Simulation summary

r²SCAN gives a Ga atom (bonded to 4 O; 3.62 Å from the defect) at an O vacancy (charge 0; the missing O was bonded to 2 Ga and 1 Zn; nearest metals Ga at 1.4 Å, Ga at 1.7 Å, Zn at 2.3 Å, Ga at 3.1 Å and Ga at 3.1 Å) in non-crystalline Ga-Zn oxide of metal composition Ga:Zn = 2:1 (remark: such values missed their lab check; a learned potential made the glass) a ⁷¹Ga quadrupolar coupling constant C_Q of -11.2 MHz and an electric field gradient asymmetry parameter of 0.59. LAK on r2SCAN geometries predicts that a Ga atom (bonded to 4 O; 3.65 Å from the defect) at an O vacancy (charge 0; the missing O was bonded to 1 In and 2 Ga; nearest metals Ga at 1.5 Å, Ga at 1.7 Å, In at 2.2 Å, Ga at 3.5 Å and Ga at 3.6 Å) in non-crystalline In-Ga oxide of metal composition In:Ga = 1:5 (remark: such values missed their lab check; a learned potential made the glass) has a ⁷¹Ga quadrupolar coupling constant C_Q of -9.0 MHz.